DFT results

At the GGA-PBE level, the (110) surface plane of B2 CoFe (Pm3̄m) (thickness t = 8.0 Å) shows a surface energy of 2.31 J/m².